First-principles data

Q: What does DFT-HSE06 give for RbK3Na2As2 (P3m1)?
A: The lattice constant a is 5.362 Å, the lattice constant c is 10.80 Å, the density is 2.461 g/cm³, the mean distance to the nearest neighbour is 3.304 Å and the shortest distance between two atoms is 3.096 Å.

Q: What does DFT-PBEsol give for P at the S position (PS) in tetragonal TiCu<sub>2</sub>Ag<sub>2</sub>S<sub>4</sub> (No. 121) (1 in 16) (remark: doubtful: the moment doesn't fit the electron count, so bands are partly filled on this k-mesh)?
A: The net spin moment of the cell is 0.549 μB and the largest spin moment on one atom is 0.071 μB.

Task: estimate the DFT-HSE06 result for the (100) tetragonal TaAsO<sub>5</sub> surface (No. 85) (16.6 Å film).
Answer: ionization potential 8.9 eV

Task: estimate the DFT-r2SCAN result for a neutral Sb vacancy (VSb) in monoclinic TiSbTe (No. 12) (30-atom cell).
Answer: density of states within about 0.4 eV of the Fermi level 0.395 states/eV per atom